{"formula": "(100) In2O3 surface", "sg": "C2/m, monoclinic", "case": "d_slab = 19.3 Å", "xc": "DFT-PBE", "mean distance to the nearest neighbour [Å]": 2.089, "distance between the film's outermost nuclei [Å]": 17.27, "shortest distance between two atoms [Å]": 2.062}
{"formula": "HgZnSeSO8", "sg": "Pm, monoclinic", "xc": "DFT-PBEsol", "lattice constant a [Å]": 4.857, "lattice constant b [Å]": 6.368, "lattice constant c [Å]": 4.886}